Q: What does r²SCAN give for Bi2O3 (Pnma)?
A: The ρ is 8.40 g/cm^3, the energy above the convex hull of competing phases is 35 meV/atom and the cohesive energy per atom is 3.84 eV/atom.
Experiment gives Bi2O3 (P21/c) a cohesive energy of 3.61 eV per atom (heats of formation). Experiment gives Bi2O3 (bismite, P21/c) a density of 9.37 g/cm³.

Q: What does r²SCAN+rVV10 give for GeSiS (C222, orthorhombic)?
A: The cell volume per atom is 22.7 Å³/atom.

Q: What does DD-r²SCANH with spin-orbit coupling give for NbVO₅ (P4/n, tetragonal)?
A: The Eg^dir − Eg (DD-r2SCANH) is 0.07 eV.

Q: What does r²SCAN+U give for Na₂CoO₃ (Cmc2₁, orthorhombic)?
A: The modulus of elasticity in shear is 23 GPa and the Young's modulus of elasticity is 60 GPa.

Task: estimate the PBEsol result for SrSn₂Bi₂As₄ (P-3m1, trigonal).
Answer: ρ 7.07 g/cm^3, energy above the convex hull of competing phases 19 meV/atom and N(EF) 0.08 per eV per atom

Q: What does diffusion Monte Carlo on cohesion (with LDA's fixed nodes) give for LiCl (P63/mmc)?
A: The DMC cohesive energy is 3.57 eV/atom.
When LiCl (Fm-3m) is measured, the cohesive energy is 682 kJ/mol, or 3.53 eV per atom (heats of formation).

Task: estimate the r²SCAN+rVV10 result for Th₄AuBi₂As(113) surface (P4/mmm, tetragonal).
Answer: surface energy γ 1.04 J m-2

Task: estimate the r²SCAN result for PdSb2O6 (P-31m).
Answer: modulus of elasticity in shear 65 GPa and Young's modulus of elasticity 169 GPa